First-principles data

When Ba3CaIr2O8 (P-3m1, trigonal) is calculated with GGA-PBEsol, the net moment is 0.02 μB/atom.
We ran r²SCAN on SrBiFeNbO6 (R3, rhombohedral) and found that its net moment is 0.40 μB/atom.
We ran rev-vdW-DF2 on TiZr2S5Se (Cm, monoclinic) and found that its volume is 21.7 Å³/atom.
When IrNi5 (P-62m, hexagonal) (biaxial ε∥ = +1.5%, (0001) plane) is calculated with HSE, the density of states within about 0.2 eV of the Fermi level is 0.362 states/eV per atom, the spin polarisation near the Fermi level is -44.68 % and the largest spin moment on one atom is 1.002 μB.